Computed values

According to LAK on r²SCAN geometries, an O atom (bonded to 1 In and 2 Zn; 3.38 Å from the defect) at interstitial H (charge -1; as a hydroxyl; nearest metals Zn at 2.4 Å, In at 2.7 Å, Ga at 3.0 Å, Zn at 3.4 Å and Zn at 4.0 Å) in amorphous InGaZnO4 with a low mass density of 4.75 g cm⁻³ (remark: such values missed their lab check; a learned potential made the glass; metals trap two of the electrons, and in HSE06 such forms are almost never as stable as charge +1; includes a lasting rearrangement of the glass) has a quadrupole coupling C_Q of ¹⁷O of 4.48 MHz.